First-principles data

With r2SCAN ΔSCF on r2SCAN+rVV10 geometries, we obtain for a C atom (bonded to 3 H and C; one of 3 alike) of intact adsorbed Y(EtCp)3 on α-cristobalite SiO$_{2}$(101) with 4.9 Q³ silanols/nm² (surface coverage 0.61 nm⁻²) (remark: its lab check passed, but had no case like this) a core-level C 1s binding energy (from the vacuum level of the adsorbate-free surface, calibrated to one measured line) of 289.89 eV.